Simulation summary

compound, symmetry, system, method, remark, surface energy γ [J/m²], observed
Li₅In₄, #164, "(112̄0) surface plane, 9.4 Å thick film", PET-OMAD-S (machine-learned potential), -, 0.6, -
zinc-blende GaAs, F-43m, "(110) surface, 12.1 Å film", Tersoff (force field), -, 0.9, "surface energy = 0.86 J/m² (zinc-blende, (110) face)"
GaAl4As5, R3m, "(11-20) surface, 8.1 Å film", PBE, -, 0.7, -
InAl₄P₂As₃, #160, "(112̄0) surface plane, 4.0 Å thick film", PBE, doubtful: it includes the strain energy of another functional's geometry, 0.5, -
Li₂Sn₅, #127, "(1 0 0) surface plane, 10.2 Å thick film", PET-OMAD-S (machine-learned potential), -, 0.5, -
CoPt₃Ni₂, #123, "(1 1 0) surface plane, 3.8 Å thick film", EAM (force field), -, 2.6, -
trigonal Te, P3121, "(0001) surface, 6.0 Å film", PBE+D3(BJ), -, 0.4, -
ordered Sn₀.₅Si₀.₅O₂, #65, "(0 1 0) surface plane, 12.9 Å thick film", LDA, doubtful: it includes the strain energy of another functional's geometry, 1.5, -
LaAgO₂, #194, "(112̄0) surface plane, 7.7 Å thick film", MACE-MPA-0+D3(BJ) (machine-learned potential), -, 0.9, -
Li₂Ga₂Se₃S, #8, "(0 1 0) surface plane, 9.8 Å thick film", PBE+D3, doubtful: it includes the strain energy of another functional's geometry, 0.4, -
ordered Ga₀.₅Al₀.₅N, #31, "(1 0 0) surface plane, 7.9 Å thick film", PET-MAD-S 1.6 (machine-learned potential), -, 2.2, -
TaW, Cmmm, "(010) surface, 9.3 Å film", WC, doubtful: it includes the strain energy of another functional's geometry, 2.9, -
Ta₃Mo₃N₄, #99, "(1 1 0) surface plane, 6.5 Å thick film", PBE, -, 2.1, -
HfSnO₄, #65, "(0 1 0) surface plane, 3.4 Å thick film", MACE-MPA-0+D3(BJ) (machine-learned potential), -, 1.9, -
β-NiAl, -, "(1 1 0) surface plane, 6.1 Å thick film", PBE, doubtful: it includes the strain energy of another functional's geometry, 1.5, -
PtNiGeSi, #4, "(1 0 0) surface plane, 4.9 Å thick film", PBE, -, 0.6, -